TiAg (P6̄m2), external pressure of 7.5 GPa | MS2 | density of states N(E) averaged over approximately E_F ± 0.2 eV: 1.196 states/eV per atom | average Fermi velocity: 2.823 10⁵ m/s
AgNS2 (Imm2), at 8 GPa | r2SCAN+D3(BJ) | density of states N(E) averaged over approximately E_F ± 0.2 eV: 0.425 states/eV per atom | average Fermi velocity: 4.791 10⁵ m/s
ditantalum nitride (P3̄m1) | r2SCAN meta-GGA | density of states N(E) averaged over approximately E_F ± 0.2 eV: 0.368 states/eV per atom | average Fermi velocity: 6.764 10⁵ m/s
ZrCuPb (P6₃/mmc), +2.4% (0001) biaxial strain | DFT (PBE) | density of states N(E) averaged over approximately E_F ± 0.2 eV: 0.431 states/eV per atom | ΔE vs. the undeformed cell: 11.22 meV/atom | average in-plane normal stress (+ tensile, − compressive): 3.812 GPa
Nb₃Ag (Pm3̄m), constrained to the Zr₃Ag lattice | DFT (PBEsol) | density of states N(E) averaged over approximately E_F ± 0.2 eV: 1.574 states/eV per atom | average Fermi velocity: 3.097 10⁵ m/s
ordered Hf₀.₅Zr₀.₅Ni₃ (P6̄m2) | r2SCAN+rVV10 | density of states N(E) averaged over approximately E_F ± 0.2 eV: 0.233 states/eV per atom
LaFeTe₃ (Pm3̄m) | DFT-LDA | density of states N(E) averaged over approximately E_F ± 0.2 eV: 1.408 states/eV per atom | spin polarization P close to the Fermi level: -61.35 % | largest on-site spin moment: 1.734 Bohr magnetons
Bi₂RuFeO₆ (R3), uniaxially strained by +3% along [0001] | DFT-LDA | density of states N(E) averaged over approximately E_F ± 0.2 eV: 0.772 states/eV per atom | spin polarization P close to the Fermi level: 19.93 % | largest on-site spin moment: 3.552 Bohr magnetons
PdCoSi₂ (Pmc2₁) | PW91 | density of states N(E) averaged over approximately E_F ± 0.2 eV: 0.294 states/eV per atom
LiAg (Pm-3m), on the lattice of ScAg | DFT (PBEsol) | density of states N(E) averaged over approximately E_F ± 0.2 eV: 0.300 states/eV per atom | average Fermi velocity: 10.04 10⁵ m/s | C11: 9.08 GPa | C12: 11.95 GPa | C44: 18.87 GPa
Co₂ZrSi₂ (I4/mmm) | r2SCAN meta-GGA | density of states N(E) averaged over approximately E_F ± 0.2 eV: 0.419 states/eV per atom
rock-salt aluminum antimonide (Fm3̄m) | r2SCAN+D3(BJ) | density of states N(E) averaged over approximately E_F ± 0.2 eV: 0.526 states/eV per atom | average Fermi velocity: 8.847 10⁵ m/s